Computed values

| Compound | Symmetry | Functional | Result |
|---|---|---|---|
| HfTiPd | P4/mmm | r2SCAN | interband imaginary permittivity ε″ at 0.5 eV 43; interband imaginary permittivity ε″ at 0.75 eV 41; interband imaginary permittivity ε″ at 1 eV 31; interband imaginary permittivity ε″ at 1.25 eV 29; interband imaginary permittivity ε″ at 1.5 eV 33; interband imaginary permittivity ε″ at 2 eV 30 |
| La2Ni4AgSi3 | P-4m2 | r2SCAN | interband imaginary permittivity ε″ at 0.5 eV 74; interband imaginary permittivity ε″ at 0.75 eV 34; interband imaginary permittivity ε″ at 1 eV 23; interband imaginary permittivity ε″ at 1.25 eV 19; interband imaginary permittivity ε″ at 1.5 eV 16; interband imaginary permittivity ε″ at 2 eV 17 |
| BaSrCuSi3 | Fmmm | r2SCAN | interband imaginary permittivity ε″ at 0.5 eV 14; interband imaginary permittivity ε″ at 0.75 eV 19; interband imaginary permittivity ε″ at 1 eV 12; interband imaginary permittivity ε″ at 1.25 eV 10; interband imaginary permittivity ε″ at 1.5 eV 12; interband imaginary permittivity ε″ at 2 eV 9.5 |
| Ti4Co2Pt3 | P-3m1 | r2SCAN | interband imaginary permittivity ε″ at 0.5 eV 59; interband imaginary permittivity ε″ at 0.75 eV 36; interband imaginary permittivity ε″ at 1 eV 29; interband imaginary permittivity ε″ at 1.25 eV 26; interband imaginary permittivity ε″ at 1.5 eV 24; interband imaginary permittivity ε″ at 2 eV 23 |
| Y2ScGe2 | P4/mbm | r2SCAN | interband imaginary permittivity ε″ at 3 eV 12; interband imaginary permittivity ε″ at 5 eV 11 |
| Cu3Au-type ScIr3 | - | r2SCAN | interband imaginary permittivity ε″ at 0.5 eV 46; interband imaginary permittivity ε″ at 0.75 eV 54; interband imaginary permittivity ε″ at 1 eV 71; interband imaginary permittivity ε″ at 1.25 eV 68; interband imaginary permittivity ε″ at 1.5 eV 32; interband imaginary permittivity ε″ at 2 eV 30 |
| strontium-intercalated graphite (SrC6) | - | r2SCAN | interband imaginary permittivity ε″ at 0.5 eV 42; interband imaginary permittivity ε″ at 0.75 eV 13; interband imaginary permittivity ε″ at 1 eV 7.0; interband imaginary permittivity ε″ at 1.25 eV 4.1; interband imaginary permittivity ε″ at 1.5 eV 2.6; interband imaginary permittivity ε″ at 2 eV 0.90 |
| dhcp La | P63/mmc | r2SCAN | interband imaginary permittivity ε″ at 0.5 eV 119; interband imaginary permittivity ε″ at 0.75 eV 65; interband imaginary permittivity ε″ at 1 eV 58; interband imaginary permittivity ε″ at 1.25 eV 41; interband imaginary permittivity ε″ at 1.5 eV 32; interband imaginary permittivity ε″ at 2 eV 23 |
| Ca6ZnGa | I4/mmm | r2SCAN | interband imaginary permittivity ε″ at 0.5 eV 89; interband imaginary permittivity ε″ at 0.75 eV 38; interband imaginary permittivity ε″ at 1 eV 27; interband imaginary permittivity ε″ at 1.25 eV 20; interband imaginary permittivity ε″ at 1.5 eV 13; interband imaginary permittivity ε″ at 2 eV 5.1 |
| LaPt5Si3 | Cmcm | r2SCAN | interband imaginary permittivity ε″ at 3 eV 12; interband imaginary permittivity ε″ at 5 eV 8.3 |
| Ca2PtCu3Sn4 | P-4m2 | r2SCAN | interband imaginary permittivity ε″ at 3 eV 10; interband imaginary permittivity ε″ at 5 eV 6.6 |
| Ti2TaMo | F-43m | r2SCAN | interband imaginary permittivity ε″ at 3 eV 17; interband imaginary permittivity ε″ at 5 eV 15 |